Calculations on monoclinic La₄N₂Se₃ (C2/c) with optB88-vdW (remark: doubtful: it includes the strain energy of another functional's geometry) yield an energy of formation of -2.0 eV per atom.

With SCAN, we obtain for orthorhombic tantalum zirconium molybdenum phosphide (Ta₂ZrMoP₄) (Pmm2) (remark: doubtful: it includes the strain energy of another functional's geometry) an energy of formation of -1.0 eV per atom.

Calculations on tetragonal Rb₂NbSeBr₄Cl (I4mm) with r²SCAN+D3(BJ)-ATM yield an energy of formation of -1.7 eV per atom.

With HSE06, we obtain for Ca3InO (Pm-3m) (remark: doubtful: it includes the strain energy of another functional's geometry) an energy of formation of -1.4 eV per atom.

With HSE06, we obtain for tetragonal Ir₄PdAuZn₆ intermetallic (I4/mmm) an energy of formation of -0.3 eV per atom.

Calculations on orthorhombic ordered Ba₀.₅Sr₀.₅Ni₂ (Immm) with BEEF-vdW yield an energy of formation of 0.0 eV per atom.

Calculations on orthorhombic Sc₂S₂Se (Immm) with PBEsol yield an energy of formation of -1.9 eV per atom.

Calculations on MgHgO2 (R-3m) with rev-vdW-DF2 yield an energy of formation of -1.7 eV per atom.

With PBEsol, we obtain for trigonal ordered Cd₀.₈₇₅Hg₀.₁₂₅Te (P3m1) an energy of formation of -0.3 eV per atom.

With PBEsol, we obtain for Ta2RhSi2 (P4/mbm) an energy of formation of -0.7 eV per atom.

With TM, we obtain for LuPdCuSn (F-43m) an energy of formation of -0.7 eV per atom.

Calculations on cubic ScCu₄Sn intermetallic (F4̄3m) with PBEsol yield an energy of formation of -0.2 eV per atom.

Calculations on hexagonal magnesium vanadium aluminum carbide (MgV₄AlC₂) (P6̄m2) with MACE-MPA-0 (machine-learned potential) yield an energy of formation of -0.4 eV per atom.

With LDA, we obtain for rhombohedral In₃AlP₃Bi (R3m) (remark: doubtful: it includes the strain energy of another functional's geometry) an energy of formation of -0.2 eV per atom.

Calculations on SrTiPd2Al (I-4m2) with HSE06 yield an energy of formation of -0.6 eV per atom.

With PBEsol, we obtain for orthorhombic Sr₃CaS₂O₂ (Cmmm) an energy of formation of -2.3 eV per atom.

With HSE06, we obtain for orthorhombic yttrium scandium aluminum nitride (YSc₂AlN₄) (Pmmm) an energy of formation of -1.7 eV per atom.

With HSE06, we obtain for rhombohedral cadmium indium lead oxide (CdIn₂PbO₆) (R3̄) (remark: doubtful: it includes the strain energy of another functional's geometry) an energy of formation of -1.2 eV per atom.

Calculations on orthorhombic Ca₂CoNiIn₄ intermetallic (Amm2) with r2SCAN (remark: doubtful: a missing or small moment may come from starting with too little spin, or none) yield an energy of formation of -0.3 eV per atom.

With r²SCAN+rVV10, we obtain for TiW2NbC2 (Pm) an energy of formation of -0.5 eV per atom.

Calculations on Au2TlBiCl6 (R-3) with r2SCAN (remark: doubtful: it relaxed to a cell whose proportions differ from the given one's by over 8%) yield an energy of formation of -0.7 eV per atom.

Calculations on orthorhombic TiNbMo intermetallic (Imma) with PBEsol yield an energy of formation of 0.1 eV per atom.

With MACE-MPA-0 (machine-learned potential), we obtain for monoclinic sodium hafnium zirconium nitride (NaHfZrN₃) (C2/m) an energy of formation of -1.4 eV per atom.

With r²SCAN+rVV10, we obtain for rhombohedral cadmium lead oxide (CdPbO₃) (R3̄) an energy of formation of -1.2 eV per atom.